Simulation summary

Calculations on a sheet of WSe2 with rev-vdW-DF2 yield an ionization potential of 5.33 eV. With r2SCAN+D3(BJ), we obtain for an isolated sheet of S₂Sn (uniaxially strained by +4% along a shortest lattice vector) an ionization potential of 7.15 eV. With DFT-LDA, we obtain for an isolated sheet of SSe₃Zr₂ an ionization potential of 5.80 eV. Calculations on a sheet of LiO4I with PBE0@PBE yield an ionization potential of 10.21 eV. With r²SCAN, we obtain for an isolated sheet of Mo₂SSe₃ (biaxial in-plane strain ε = -0.8%) (remark: doubtful) an ionization potential of 5.81 eV. With revPBE, we obtain for an isolated sheet of GaIn₅Se₄Te₂ (biaxial in-plane strain ε = -1.5%) (remark: doubtful) an ionization potential of 5.08 eV. Calculations on an isolated sheet of MoTe₂ with GGA-PBE yield an ionization potential of 4.88 eV. With HSE06@PBE, we obtain for an isolated sheet of NbReS₄ (biaxial in-plane strain ε = +2.4%) an ionization potential of 5.83 eV.